DFT results

* Al in Fm-3m, cubic, N interstitial migration, under 1 bar of N2, as if the solution stayed dilute and no compound formed: r²SCAN + harmonic transition-state theory (remark: this method missed its lab check on diffusivities; beyond the dilute limit, so only a formal value) base-10 logarithm of the permeability in atoms per meter per second at 100 °C 15.4, base-10 logarithm of the permeability in atoms per meter per second at 400 °C 16.8, base-10 logarithm of the permeability in atoms per meter per second at 800 °C 17.6
* Ni3Si in Pm-3m, cubic, F interstitial migration, under 1 bar of F2, as if the solution stayed dilute and no compound formed: RPBE + harmonic transition-state theory on rescaled r²SCAN geometries and vibrations (remark: not checked against measurements) base-10 logarithm of the permeability in atoms per meter per second at 100 °C -18.0, base-10 logarithm of the permeability in atoms per meter per second at 400 °C -1.7, base-10 logarithm of the permeability in atoms per meter per second at 800 °C 6.0
* RuAl in Pm-3m, S migration by the interstitial mechanism, under 1 bar each of H2S and H2, as if the solution stayed dilute and no compound formed: RPBE + harmonic transition-state theory on rescaled r²SCAN geometries and vibrations (remark: not checked against measurements) base-10 logarithm of the permeability in atoms per meter per second at 100 °C -36.9, base-10 logarithm of the permeability in atoms per meter per second at 400 °C -11.4, base-10 logarithm of the permeability in atoms per meter per second at 800 °C 0.5
* AlTi in P4/mmm, tetragonal, F interstitial migration, in the fastest direction, along [001], under 1 bar each of HF and H2, as if the solution stayed dilute and no compound formed: PBEsol + harmonic transition-state theory on rescaled r²SCAN geometries and vibrations (remark: not checked against measurements; run without spin, though r2SCAN would give the crystal moments) base-10 logarithm of the permeability in atoms per meter per second at 100 °C -2.1, base-10 logarithm of the permeability in atoms per meter per second at 400 °C 6.9, base-10 logarithm of the permeability in atoms per meter per second at 800 °C 11.2
* Co in P63/mmc, hexagonal, N interstitial migration, ferromagnetic, in the fastest direction, within the (001) plane, under 1 bar of N2, as if the solution stayed dilute and no compound formed: RPBE + harmonic transition-state theory (remark: this method missed its lab check on diffusivities) base-10 logarithm of the permeability in atoms per meter per second at 100 °C -10.1, base-10 logarithm of the permeability in atoms per meter per second at 400 °C 2.5, base-10 logarithm of the permeability in atoms per meter per second at 800 °C 8.5
* Rh in Fm-3m, cubic, S interstitial migration, under 1 bar each of H2S and H2, as if the solution stayed dilute and no compound formed: r²SCAN+rVV10 + harmonic transition-state theory on rescaled r²SCAN geometries and vibrations (remark: not checked against measurements; the small cell strains the saddle, raising its energy) base-10 logarithm of the permeability in atoms per meter per second at 100 °C -33.2, base-10 logarithm of the permeability in atoms per meter per second at 400 °C -9.6, base-10 logarithm of the permeability in atoms per meter per second at 800 °C 1.4
* AlNi in Pm-3m, cubic, S interstitial migration, under 1 bar of S2, as if the solution stayed dilute and no compound formed: RPBE + harmonic transition-state theory on rescaled r²SCAN geometries and vibrations (remark: not checked against measurements; the small cell strains the saddle, raising its energy) base-10 logarithm of the permeability in atoms per meter per second at 100 °C -33.3, base-10 logarithm of the permeability in atoms per meter per second at 400 °C -10.6, base-10 logarithm of the permeability in atoms per meter per second at 800 °C -0.1
* AlMo3 in Pm-3n, cubic, O interstitial migration, under 1 bar each of H2O and H2, as if the solution stayed dilute and no compound formed: r²SCAN + harmonic transition-state theory (remark: not checked against measurements) base-10 logarithm of the permeability in atoms per meter per second at 100 °C -16.3, base-10 logarithm of the permeability in atoms per meter per second at 400 °C 0.2, base-10 logarithm of the permeability in atoms per meter per second at 800 °C 8.0